Al2CS [P3m1], (11-20) slab, 8.6 Å thin film by DFT-PBEsol → mean NN distance 2.005 angstrom, geometric slab thickness excluding atomic radii 7.374 angstrom, shortest nearest-neighbor distance 1.836 angstrom